Calculated properties

| formula | space group | method | result |
|---|---|---|---|
| Rb₂MgSiS₄ | Fddd, #70 | HSE06 | calculated least direct gap 4.07 eV |
| HgAlCrF₅ | C2/c, #15 | r²SCAN+U | net magnetic moment 0.00 μB/atom |